Formula & Space group & Case & Functional & Remark & Result & experiment \\
\hline
LaRuPdSi$_{2}$ & I$\bar{4}$m2 & barium replacing lanthanum (Ba$_{La}$), 1 of 9 replaced & LDA & - & near-Fermi-level density of states (DOS, window half-width ≈ 0.4 eV) 0.579 states/eV per atom & - \\
ScMnRh$_{6}$ & Pmmm & - & HSE06 & - & maximum local spin moment 4.252 Bohr magnetons & - \\
CsRbPdSe$_{2}$ (010) surface & Imm2 & 11.4 Å slab & PBEsol & - & conduction band minimum below the vacuum level 3.7 eV & - \\
RuAl$_{5}$ & I4/mcm & - & PBEsol & - & near-Fermi-level density of states (DOS, window half-width ≈ 0.4 eV) 0.459 states/eV per atom & - \\
In$_{5}$AlP$_{5}$As & Cm & neutral aluminum-on-indium antisite (Al$_{In}$) (site 5 of 5), pure-element reservoirs, 36-atom supercell & LDA & - & energy of formation -0.7 eV & - \\
NbPd14Au & P4/mmm & neutral Nb-on-Pd antisite (site 2 of 5), 32-atom cell, from the pure elements & PBEsol & - & energy of formation -1.5 eV & - \\
Ba2Al7Ge & P-4m2 & - & HSE06 & - & near-Fermi-level density of states (DOS, window half-width ≈ 0.4 eV) 0.232 states/eV per atom & - \\
reidite (ZrSiO$_{4}$) & - & carbon replacing oxygen (C$_{O}$), 1 of 16 replaced & r2SCANh & - & calculated largest spacing between adjacent energy levels near the Fermi level 2.192 eV; calculated ε(lowest unoccupied) − ε(highest occupied) 2.192 eV; cell spin magnetic moment 2 Bohr magnetons; maximum local spin moment 0.953 Bohr magnetons & undoped ZrSiO4 (amorphous): band gap = 6.0 eV \\
Fe$_{2}$Co$_{2}$PtNi (10$\bar{1}$0) surface & P$\bar{3}$m1 & 7.0 Å slab & r2SCAN & doubtful: the cells may differ in a second way, such as a distortion that only some of them made, so their differences needn't come from the stated change & work function Φ 4.6 eV & - \\
Si3CSn2 & Cm & (010) surface, 3.8 Å film & optB88-vdW & - & conduction band minimum below the vacuum level 4.2 eV & - \\
BaHBr2 & Pm & - & vdW-DF2 & - & enthalpy of formation -1.9 eV/atom & - \\
Ge$_{5}$Si & R32 & phosphorus replacing silicon (P$_{Si}$), 1 of 8 replaced & PBEsol & - & ΔE$_{sub}$ 0.4 eV & - \\
Ca$_{8}$PdAu$_{5}$ & I$\bar{4}$ & - & LDA & - & near-Fermi-level density of states (DOS, window half-width ≈ 0.4 eV) 0.519 states/eV per atom & - \\
Zr$_{2}$IrP & P2$_{1}$/m & - & PBEsol & - & volume per atom 18 Å³ per atom & - \\
eta-AuSn$_{4}$ (010) surface & Ccce & 11.8 Å slab & r2SCAN & - & average nearest-neighbour interatomic distance 2.846 Å; slab thickness between the outermost nuclei 8.857 Å; minimum nearest-neighbour distance 2.798 Å & - \\
cubic antiperovskite Ca$_{3}$GeO & - & tungsten replacing calcium (W$_{Ca}$), 1 of 24 replaced & LDA & - & cell spin magnetic moment 2.058 Bohr magnetons & - \\